{"formula": "tetragonal Rb₂Li₂ZrTe₄ (rubidium lithium zirconium telluride)", "sg": "P4₂/mcm", "xc": "DFT (r2SCAN)", "density [g/cm³]": 3.97, "energy above competing phases [meV/atom]": 5, "cohesive energy [eV/atom]": 3.38}
{"formula": "rhombohedral RbReO₄ (rubidium rhenium oxide)", "sg": "R3m", "xc": "DFT (r2SCAN)", "density [g/cm³]": 4.19, "lab value": "RbReO4 (H0_4, I41/a): density 4.99 g/cm³"}
{"formula": "orthorhombic Ba₂PtGe₃ (barium platinum germanide)", "sg": "Imm2", "xc": "DFT (r2SCAN)", "density [g/cm³]": 7.12, "energy above competing phases [meV/atom]": 119, "cohesive energy [eV/atom]": 4.27, "states at Fermi level [per eV per atom]": 0.67}
{"formula": "orthorhombic intermetallic Mg₃Au₂Sn₃", "sg": "Imm2", "xc": "DFT (r2SCAN)", "density [g/cm³]": 7.26, "energy above competing phases [meV/atom]": 106, "cohesive energy [eV/atom]": 3.02, "states at Fermi level [per eV per atom]": 0.41}
{"formula": "TiNi2Si2", "sg": "I4/mmm", "xc": "DFT (r2SCAN)", "density [g/cm³]": 5.78, "cohesive energy [eV/atom]": 5.31, "states at Fermi level [per eV per atom]": 0.71}
{"formula": "cubic CaMgOsH₆ (calcium magnesium osmium hydride)", "sg": "F4̄3m", "xc": "DFT (r2SCAN)", "density [g/cm³]": 5.18, "energy above competing phases [meV/atom]": 21, "cohesive energy [eV/atom]": 3.41}
{"formula": "tetragonal YIr₂BeSi (yttrium iridium beryllium silicide)", "sg": "I4mm", "xc": "DFT (PBEsol)", "density [g/cm³]": 11.03, "states at Fermi level [per eV per atom]": 0.44}
{"formula": "tetragonal ErNb₄C₅ (erbium niobium carbide)", "sg": "I4/m", "xc": "DFT (r2SCAN)", "density [g/cm³]": 8.39, "energy above competing phases [meV/atom]": 29, "states at Fermi level [per eV per atom]": 0.30}
{"formula": "beta-TeI", "sg": "C2/m", "xc": "r²SCAN+rVV10", "density [g/cm³]": 5.46, "energy above competing phases [meV/atom]": -1, "cohesive energy [eV/atom]": 2.07, "lab value": "density 5.56 g/cm³ (β, single crystal, X-ray density, X-ray diffraction)"}
{"formula": "monoclinic Ba(N₃)I", "sg": "P2₁/m", "xc": "DFT (r2SCAN)", "density [g/cm³]": 4.40, "energy above competing phases [meV/atom]": 63, "cohesive energy [eV/atom]": 4.30}
{"formula": "monoclinic NaSbSe₂", "sg": "Cc", "xc": "r²SCAN+rVV10", "density [g/cm³]": 4.62, "energy above competing phases [meV/atom]": 16, "cohesive energy [eV/atom]": 3.07, "lab value": "NaSbSe2 (β, NaCl type, high-temperature modification, Fm-3m): density 4.73 g/cm³ (X-ray density)"}
{"formula": "CdIn3Sb4", "sg": "P-43m", "xc": "r²SCAN+rVV10", "density [g/cm³]": 5.70, "energy above competing phases [meV/atom]": 63, "cohesive energy [eV/atom]": 2.65, "states at Fermi level [per eV per atom]": 0.35}
{"formula": "tetragonal ReAlSi (rhenium aluminum silicide)", "sg": "P4/nmm", "xc": "r²SCAN+rVV10", "density [g/cm³]": 9.95, "energy above competing phases [meV/atom]": -129, "cohesive energy [eV/atom]": 5.98}
{"formula": "monoclinic AuCrS₄ (gold chromium sulfide)", "sg": "P2/m", "xc": "DFT (r2SCAN)", "density [g/cm³]": 5.35, "energy above competing phases [meV/atom]": 55, "cohesive energy [eV/atom]": 3.57}
{"formula": "triclinic SiP₂OF₂", "sg": "P1", "xc": "r²SCAN+rVV10", "density [g/cm³]": 2.23, "cohesive energy [eV/atom]": 4.91}
{"formula": "orthorhombic SnIBr", "sg": "Pnma", "xc": "r²SCAN+rVV10", "density [g/cm³]": 5.27, "energy above competing phases [meV/atom]": -12, "cohesive energy [eV/atom]": 2.82}
{"formula": "rhombohedral Ca₂YNbO₆ (calcium yttrium niobium oxide)", "sg": "R3", "xc": "DFT (PBEsol)", "density [g/cm³]": 4.48}
{"formula": "tetragonal intermetallic Nb₃Os", "sg": "P4/mmm", "xc": "DFT (r2SCAN)", "density [g/cm³]": 11.60, "energy above competing phases [meV/atom]": 26, "cohesive energy [eV/atom]": 7.14, "states at Fermi level [per eV per atom]": 0.42, "lab value": "Nb3Os (Pm-3n): density 11.59 g/cm³"}
{"formula": "orthorhombic AcGaGeO₅", "sg": "Pbam", "xc": "DFT (r2SCAN)", "density [g/cm³]": 7.43, "energy above competing phases [meV/atom]": 55, "cohesive energy [eV/atom]": 5.59}
{"formula": "trigonal TlBiSeF₂", "sg": "P3m1", "xc": "r²SCAN+rVV10", "density [g/cm³]": 7.76, "cohesive energy [eV/atom]": 3.46}
{"formula": "KBaNbO4", "sg": "P4/nmm", "xc": "DFT (r2SCAN)", "density [g/cm³]": 5.01, "energy above competing phases [meV/atom]": 11}
{"formula": "orthorhombic BaSrZn₂O₄ (barium strontium zinc oxide)", "sg": "Amm2", "xc": "DFT (r2SCAN)", "density [g/cm³]": 5.95, "energy above competing phases [meV/atom]": 15, "cohesive energy [eV/atom]": 4.54}
{"formula": "tetragonal NaOs₃O₉ (sodium osmium oxide)", "sg": "P4/mmm", "xc": "DFT (r2SCAN)", "density [g/cm³]": 7.65, "energy above competing phases [meV/atom]": 26, "cohesive energy [eV/atom]": 5.11, "states at Fermi level [per eV per atom]": 0.24}
{"formula": "tetragonal Ru₂RhPt₄H (ruthenium rhodium platinum hydride)", "sg": "I4/mmm", "xc": "DFT (r2SCAN)", "density [g/cm³]": 17.29, "energy above competing phases [meV/atom]": 79, "cohesive energy [eV/atom]": 5.34, "states at Fermi level [per eV per atom]": 1.10}